Simulation summary

Task: estimate the r2SCAN result for the rubidium nickel palladium sulfide Rb2Ni2PdS4 (Fmmm).
Answer: energy above hull 9 meV/atom, cohesive energy 3.83 eV/atom and density 4.17 g/cm³

Task: estimate the r2SCAN+rVV10 result for C13H13CuKN2O3S (P-1).
Answer: electron mass (at 10° from the normal to the ac plane) 26 m_e